Simulation summary

| Compound | Space group | Functional | Result |
|---|---|---|---|
| GaRu2La2 | Cmce | r²SCAN | states at the Fermi level 0.59 per eV per atom |
| Re2SCl12 | P21/m | HSE06 | calculated least direct gap 2.61 eV |